freestanding (100)-oriented monoclinic ZrO2 (P21/c) thin film with a thickness of 6 cation layers, uncapped, biaxial strain: +1.5%; HSE06 on r2SCAN+rVV10 geometries (remark: not checked against measurements); surface energy (mean of both faces, relative to the equally strained crystal) 1.6 J/m2; energy relative to the bulk monoclinic (P21/c) phase without strain 488.2 meV per cation; energy of the equally strained crystal that it was cut from relative to the bulk monoclinic (P21/c) phase without strain 21.7 meV per cation; magnitude of the difference between its faces' vacuum levels 0.00 eV
a free-standing (110) film of 3 cation layers cut from non-polar orthorhombic (Pbcn) Hf0.5Zr0.5O2, indexed on a 5.0 × 5.7 × 5.2 Å cell, Hf and Zr in alternate planes, bare; r2SCAN+rVV10 (remark: not checked against measurements); surface energy (mean of both faces) 1.7 J/m2; energy relative to the bulk monoclinic (P21/c) phase 840.3 meV per cation; energy of the crystal that it was cut from relative to the bulk monoclinic (P21/c) phase 131.8 meV per cation; magnitude of the difference between its faces' vacuum levels 0.00 eV
substrate-free HfO2 film with a thickness of 6 cation layers, cut parallel to the (001) plane of the polar Pca21 crystal, spontaneous polarization along c, positive termination gains 1 F⁻ and negative termination has 1 O swapped for F, both per 26 Å²; PBEsol on r2SCAN+rVV10 geometries (remark: not checked against measurements); surface energy (mean of both faces, relative to the crystal and free HF and H2O at 0 K) 1.1 J/m2; energy relative to the bulk monoclinic (P21/c) phase and free HF and H2O at 0 K 362.8 meV per cation; energy of the crystal that it was cut from relative to the bulk monoclinic (P21/c) phase 60.0 meV per cation; vacuum level at the polarization's positive face minus that at its negative face -0.93 eV